Calculations on orthorhombic B4N3P in Amm2 with r2SCAN yield a unit-cell parameter a of 2.730 Å, a length of lattice vector b of 5.525 Å, a lattice constant c of 7.795 Å, a calculated density of 3.283 g/cm³ and an average nearest-neighbor distance of 1.634 Å.

Calculations on CaZrO3 in P4/mbm with MACE-MPA-0 (machine-learned potential) yield a K0 of 153 GPa. Measurements on CaZrO3 (Pnma) find a bulk modulus of 154 GPa.

With LDA, we obtain for tetragonal ordered RuIn0.2Al0.8 in P4/mmm a density of states N(E) averaged over approximately EF ± 0.2 eV of 0.863 states/eV per atom.

With rSCAN, we obtain for cubic YCoZn4 in F-43m (under 2.5 GPa pressure) an average volume per atom of 14.9 Å³/atom.

With HSE06, we obtain for tetragonal Ni2CuAl4 in I4/mmm a ΔEf of -0.21 eV per atom.

Calculations on monoclinic Ti2CuAl in P2_1/m with EAM (force field) (remark: doubtful: it relaxed to a cell whose proportions differ from the given one's by over 8%) yield an average volume per atom of 16.0 Å³/atom.

With r2SCAN, we obtain for cubic ScWF6 in Fm-3m a density of states N(E) averaged over approximately EF ± 0.2 eV of 1.465 states/eV per atom, a Hill shear modulus of 28.49 GPa, a Young's modulus E in the Hill approximation of 78.43 GPa, a c11 of 266.8 GPa, a c12 of 24.87 GPa and a c44 of 3.85 GPa.

With PET-MAD-S 1.6 (machine-learned potential), we obtain for FrKGaAgCl6 in F-43m a longitudinal sound velocity vl (polycrystalline) of 3.656 km/s, a transverse elastic wave velocity in the polycrystal of 1.966 km/s and an elastic Debye temperature θD of 218.9 K.

Calculations on orthorhombic CS2 in Pbcn with HSE06+D3 yield a computed smallest direct gap of 4.107 eV and a reciprocal of the direction-averaged inverse hole effective mass of 1.371 mₑ.

With r2SCAN, we obtain for fergusonite LuNbO4 in C2/c (fixed DyNbO4 cell) a reciprocal of the direction-averaged inverse hole effective mass of 1.801 mₑ, a Hill shear modulus of 58.60 GPa, a Young's modulus E in the Hill approximation of 153.2 GPa, a Poisson's ratio (Voigt–Reuss–Hill average) of 0.307 and a longitudinal sound velocity vl (polycrystalline) of 5.330 km/s.

Calculations on Pd6Ag2B in Fm-3m with MACE-MPA-0 (machine-learned potential) yield a longitudinal sound velocity vl (polycrystalline) of 4.184 km/s, a transverse elastic wave velocity in the polycrystal of 2.029 km/s and an elastic Debye temperature θD of 274.3 K.

With PBEsol, we obtain for trigonal Pt2Al3 in P-3m1 a K0 of 167 GPa.

With MACE-MPA-0 (machine-learned potential), we obtain for trigonal Rh3Ni2Cu in P3m1 an average volume per atom of 12.9 Å³/atom.

With rev-vdW-DF2, we obtain for tetragonal TeO2Cl2 in P4/mmm a R(589 nm) of 10.40 %, an index of refraction at 589 nm of 1.768, an extinction coefficient k at 589 nm of 0.481, an index of refraction at 193 nm of 2.086 and an extinction coefficient k at 193 nm of 0.551.

With PBEsol, we obtain for wurtzite HgTe a lowest zone-centre optic mode frequency (negative when imaginary) of 17.62 cm^-1.

Calculations on monoclinic La2CoRu2Ni in C2/m with r2SCAN yield a Co-site bond length averaged over the 12 nearest neighbours of 2.898 Å.